the aqueous half-reaction [TiOCl3(H2O)2]⁻ + e⁻ ⇌ [TiCl3(OH)2(H2O)]²⁻ by ωB97M-V/SMD//B3LYP-D4 with no outer waters and a literature proton hydration energy (remark: this method missed its lab check; the method's mean absolute error on like measurements is 0.49 V) -> standard half-cell reduction potential versus SHE -0.49 V
Ru in P63/mmc, randomly placed Mg atoms on Ru sites, 3.1 per 100 lattice sites by PBEsol -> r.m.s. atomic displacement √⟨u²⟩ relative to the lattice sites 0.03 angstrom, peak principal strain w.r.t. the perfect crystal of equal volume, any cell, error up to 2 percentage points 0.2 %